First-principles data

CdBrI, two-dimensional (2D) nanosheet, -0.8% equibiaxial in-plane strain by WC (remark: doubtful) => IP 6.34 eV
arsenic selenide (As₂Se₃), two-dimensional (2D) nanosheet, uniaxial strain of +0.8% parallel to the shortest primitive vector by HSE06@PBE => IP 5.65 eV
WSSe, two-dimensional (2D) nanosheet by DFT (PBE) (remark: doubtful) => IP 5.81 eV
ordered InTe₀.₅Se₀.₅, two-dimensional (2D) nanosheet by HSE06@PBE (remark: doubtful) => IP 5.76 eV
gallium selenide (GaSe), two-dimensional (2D) nanosheet, +0.8% equibiaxial in-plane strain by DFT (PBE) => IP 5.74 eV
WTe2, sheet, +1% biaxial strain in its plane by HSEsol => IP 5.10 eV
GeBi₂Te₄, two-dimensional (2D) nanosheet, uniaxial strain of +1% parallel to the shortest primitive vector by PBE0@PBE (remark: doubtful) => IP 5.20 eV
Y₂Ge₂S₅, two-dimensional (2D) nanosheet by r2SCAN meta-GGA => IP 6.93 eV
In₅GaSe₆, two-dimensional (2D) nanosheet, +3% equibiaxial in-plane strain by PBE+rVV10L => IP 5.79 eV
Sb₂SeTe₂, two-dimensional (2D) nanosheet by DFT-LDA (remark: doubtful) => IP 5.57 eV
zirconium nitride bromide (ZrNBr), two-dimensional (2D) nanosheet by HSE06@PBE => IP 6.98 eV
CdBi₂Te₄, two-dimensional (2D) nanosheet by r2SCAN meta-GGA => IP 5.46 eV
Pb2Sn2I7Br, sheet by HSE06 hybrid DFT (remark: doubtful) => IP 6.69 eV
CuAlI₄, two-dimensional (2D) nanosheet, -0.5% equibiaxial in-plane strain by HSE03 => IP 5.55 eV
lead selenide (PbSe), two-dimensional (2D) nanosheet, uniaxial strain ε_yy = +1%, y in-plane and ⊥ shortest lattice vector by rVV10 => IP 4.63 eV
ordered W₀.₅Mo₀.₅S₂, two-dimensional (2D) nanosheet by r2SCAN meta-GGA => IP 5.89 eV
TiSnF₈, two-dimensional (2D) nanosheet by DFT (PBE) => IP 10.71 eV
cadmium fluoride (CdF₂), two-dimensional (2D) nanosheet by DFT (PBE) => IP 8.77 eV
Sb4SSe3Te2, sheet by DFT (PBEsol) => IP 5.22 eV
Sn₃Se₅S, two-dimensional (2D) nanosheet, +2% equibiaxial in-plane strain by PBE+D3(BJ) (remark: doubtful) => IP 6.33 eV
HfZrSeS₃O₂, two-dimensional (2D) nanosheet, -2% equibiaxial in-plane strain by DFT (PBE) (remark: doubtful) => IP 5.02 eV
As₄Se₄BrClI₂, two-dimensional (2D) nanosheet by TPSS => IP 5.37 eV
AuHO₂, two-dimensional (2D) nanosheet by DFT (PBE) (remark: doubtful) => IP 6.42 eV
ordered MoS₁.₅Te₀.₅, two-dimensional (2D) nanosheet by DFT (PBE) (remark: doubtful) => IP 5.00 eV
In3GaSe3S, sheet, +1.2% biaxial strain in its plane by revPBE+D3(BJ) => IP 5.94 eV
Bi₃SbTe₆, two-dimensional (2D) nanosheet, +2% equibiaxial in-plane strain by DFT (PBE) => IP 5.31 eV
bismuth telluride (Bi₂Te₃), two-dimensional (2D) nanosheet, +2% equibiaxial in-plane strain by HSE06@PBE => IP 5.80 eV
ordered GaSe₀.₅S₀.₅, two-dimensional (2D) nanosheet, +1.5% equibiaxial in-plane strain by MS2 (remark: doubtful) => IP 6.10 eV
WSe2, sheet by HSE03 => IP 5.38 eV
WSeTe, two-dimensional (2D) nanosheet, +3% equibiaxial in-plane strain by HSE06 hybrid DFT (remark: doubtful) => IP 5.01 eV
Al₄TeSeS₂, two-dimensional (2D) nanosheet by HSE06@PBE (remark: doubtful) => IP 5.84 eV
ZrSSe, two-dimensional (2D) nanosheet by DFT (PBE) (remark: doubtful) => IP 5.83 eV